Within r²SCAN, Ta9O21(AsO4) (space group I-4, tetragonal) is found to have an incompressibility of 190 GPa. Li4SrAl2N4 (space group P21/c, monoclinic) was studied in r²SCAN, where its incompressibility equals 103 GPa. Cs2CaZrTe4 (space group P2/m, monoclinic) was studied in r²SCAN, where its incompressibility equals 28 GPa. europium(II) metaborate (space group Pccn, orthorhombic) was studied in r²SCAN, where its incompressibility equals 104 GPa.